DFT results

According to ωB97M-V//ωB97X-D3(BJ), the gas-phase dissociative ionization e⁻ + SnCpMe3 → SnCpMe2 + CH3⁺ + 2 e⁻ (remark: not checked against measurements) has a 0 K thermochemical threshold energy of 12.66 eV.
At the ωB97M-V//ωB97X-D3(BJ) level, the gas-phase dissociative electron attachment e⁻ + GeF4(NHMe2) → GeF3(NHMe2)⁻ (as loosely held pieces) + F (remark: not checked against measurements) shows a 0 K thermochemical threshold energy of 1.97 eV.
According to r2SCAN-D4//ωB97X-D3(BJ), the gas-phase dissociative electron attachment e⁻ + Ru(allyl)Br(CO) → Ru(allyl)(CO) + Br⁻ (remark: not checked against measurements) has a 0 K thermochemical threshold energy of 0.34 eV.
According to CCSD(T)//ωB97X-D3(BJ), the gas-phase dissociative electron attachment e⁻ + VOF → VF⁻ + O (remark: not checked against measurements; some of this molecule's thresholds have a large triples correction) has a 0 K thermochemical threshold energy of 5.63 eV.
According to PBE0-D3(BJ)//ωB97X-D3(BJ), the gas-phase dissociative ionization e⁻ + MoF5(SMe) → MoF4(SMe)⁺ + F + 2 e⁻ (remark: not checked against measurements) has a 0 K thermochemical threshold energy of 12.22 eV.
At the PBE0-D3(BJ)//ωB97X-D3(BJ) level, the Fe(C₂H₄)(CO)₃⁻ + CO⁺ ion-pair channel of gas-phase Fe(C₂H₄)(CO)₄ under electron impact (remark: not checked against measurements; the double hybrid and the other functionals disagree) shows a 0 K thermochemical threshold energy of 13.41 eV.
According to ωB97M-V//ωB97X-D3(BJ), the gas-phase dissociative ionization e⁻ + GeMe3(SMe) → GeMe3 + SMe⁺ + 2 e⁻ (remark: not checked against measurements) has a 0 K thermochemical threshold energy of 12.56 eV.
According to r2SCAN-D4//ωB97X-D3(BJ), the MoCl₃⁻ + H dissociation channel of electron attachment to an isolated MoHCl₃ molecule (remark: not checked against measurements) has a 0 K thermochemical threshold energy of 0.19 eV.